At the DFT (r2SCAN) level, orthorhombic calcium thiosilicate in Pnma (temp. 600 K) shows a 50% quantile of the κ$_{L}$-weighted phonon frequency distribution of 51 cm-1 and a 90% quantile of the κ$_{L}$-weighted phonon frequency distribution of 151 cm-1.
At the r2SCAN+rVV10 level, orthorhombic BiAsSe in Pnma (temp. 300 K) shows a median group velocity of heat-carrying phonons along the direction of highest thermal conductivity of 1.4 km s⁻¹ and a median heat-carrier lifetime in the most thermally conductive direction of 9.6 ps.
At the DFT (r2SCAN) level, trigonal Rb$_{2}$W$_{3}$O$_{9}$(TeO$_{3}$) in P31c shows a one-dimensional r.m.s. amplitude of vibration of rubidium atoms at 0 K of 0.061 Å, a one-dimensional r.m.s. amplitude of vibration of tungsten atoms at 0 K of 0.029 Å, a one-dimensional r.m.s. amplitude of vibration of tellurium atoms at 0 K of 0.034 Å and a one-dimensional r.m.s. amplitude of vibration of oxygen atoms at 0 K of 0.060 Å.
According to DFT (r2SCAN), rhombohedral Ba$_{3}$Sc$_{4}$O$_{9}$ in R$\bar{3}$ has a linear thermal expansion coefficient α$_{a}$ at 300 K of 10.9 ppm/°C, a linear thermal expansion coefficient α$_{b}$ at 300 K of 10.9 ppm/°C and a linear thermal expansion coefficient along the c axis at 300 K of 9.6 ppm/°C.
According to DFT (r2SCAN), trigonal Ba$_{3}$Mg$_{2}$Cu$_{2}$P$_{4}$ in P$\bar{3}$m1 has a highest infrared-active longitudinal optical mode frequency of 368 cm-1.
According to r2SCAN+SOC, orthorhombic MgCdTeSe in I2$_{1}$2$_{1}$2$_{1}$ has an undoped electrical conductivity over relaxation time along the a axis at 900 K of 0.00018 ×10¹⁸ per Ω m s, an undoped electrical conductivity over relaxation time along the b axis at 900 K of 0.00017 ×10¹⁸ per Ω m s and a relaxation-time-normalized electrical conductivity of the undoped crystal parallel to the c axis at 900 K of 0.00017 ×10¹⁸ per Ω m s.
At the r2SCAN+SOC level, electrons as charge carriers in cubic TmAuSn in F$\bar{4}$3m (remark: The undoped crystal's own electrons and holes change the coefficient by 10 μV/K or more up to 10²⁰ per cm³ at 300 K, up to 10²⁰ at 600 K and up to 10²⁰ at 900 K, and the second set's often at heavier doping and lower temperature too. Those values hang on the overlap, and on giving electrons and holes the same relaxation time. r2SCAN can close a real gap. In the DFT code and without spin-orbit coupling, HSE06 gives these bands a gap of 0.19 eV) shows a Seebeck coefficient (1e+18 cm⁻³ doping, 600 K) of -39 uV/K, a Seebeck coefficient (1e+19 cm⁻³ doping, 600 K) of -45 uV/K, a Seebeck coefficient (1e+20 cm⁻³ doping, 600 K) of -93 uV/K and a Seebeck coefficient (1e+21 cm⁻³ doping, 600 K) of -67 uV/K.
At the DFT (r2SCAN) level, skutterudite Sn$_{3}$Ir$_{2}$Se$_{3}$ (temp. 600 K) shows a third-order force as a percentage of the second-order force for classical thermal displacements of 20, a percentage contribution of four-phonon processes to the scattering of heat-carrying phonons of 4 and a coherence contribution to lattice thermal conductivity in percent of 6.